r²SCAN+rVV10+SOC gives TaNbP2 [Pmm2] (+0.75% biaxial strain in the (010) plane) a density of states within about 0.2 eV of the Fermi level of 0.095 states/eV per atom, an energy relative to the unstrained cell of 1.903 meV/atom and a mean in-plane stress, positive in tension of 2.563 GPa. PBEsol+SOC gives tetragonal GaNb$_{2}$ [I4/mmm] a density of states within about 0.2 eV of the Fermi level of 0.978 states/eV per atom and a mean Fermi velocity of 2.890 10⁵ m/s. hybrid DFT (HSE06) predicts that Ba2SrIn2 [P-3m1] has a density of states within about 0.2 eV of the Fermi level of 0.473 states/eV per atom, a shear modulus (Hill average) of 7.40 GPa, a Young's modulus (Hill average) of 19.35 GPa, an elastic constant C11 of 26.42 GPa, an elastic constant C12 of 16.64 GPa and an elastic constant C13 of 7.37 GPa. BLYP predicts that cubic Cu$_{3}$MgB [Pm-3m] has a density of states within about 0.2 eV of the Fermi level of 0.309 states/eV per atom. DFT-LDA gives cubic SnNi$_{2}$Nb [Fm-3m] a density of states within about 0.2 eV of the Fermi level of 0.600 states/eV per atom and a mean Fermi velocity of 3.930 10⁵ m/s. r²SCAN+SOC predicts that orthorhombic MoNbSi [Fmmm] has a density of states within about 0.2 eV of the Fermi level of 0.796 states/eV per atom. hybrid DFT (HSE06) gives tetragonal TiYS [P4/nmm] a density of states within about 0.2 eV of the Fermi level of 0.235 states/eV per atom, a spin polarisation near the Fermi level of -19.83 %, a shear modulus (Hill average) of 61.71 GPa, a Young's modulus (Hill average) of 152.0 GPa, an elastic constant C11 of 164.6 GPa and an elastic constant C12 of 96.83 GPa. DFT-LDA gives Mg2CuSi2 [P4/mbm] a density of states within about 0.2 eV of the Fermi level of 0.384 states/eV per atom. r²SCAN+rVV10 predicts that tetragonal AlCu$_{2}$Ni$_{2}$ [I4/mmm] (under biaxial strain of -2% in the (001) plane) has a density of states within about 0.2 eV of the Fermi level of 0.386 states/eV per atom, an energy relative to the unstrained cell of 1.823 meV/atom and a mean in-plane stress, positive in tension of -0.744 GPa. DFT (PBEsol) gives orthorhombic Pt$_{2}$Nb [Immm] (under biaxial strain of +0.8% in the (001) plane) a density of states within about 0.2 eV of the Fermi level of 0.555 states/eV per atom, a mean Fermi velocity of 6.100 10⁵ m/s, an energy relative to the unstrained cell of 3.223 meV/atom and a mean in-plane stress, positive in tension of 4.013 GPa. rMS-RPBEl predicts that orthorhombic PtPdScY [Amm2] has a density of states within about 0.2 eV of the Fermi level of 0.660 states/eV per atom and a mean Fermi velocity of 4.370 10⁵ m/s. DFT (r2SCAN) gives rhombohedral Cr$_{3}$N$_{2}$ [R-3m] (uniaxially strained by -0.8% along [1-100]) a density of states within about 0.2 eV of the Fermi level of 0.694 states/eV per atom, an energy relative to the unstrained cell of 0.848 meV/atom and a uniaxial stress, positive in tension of -4.131 GPa.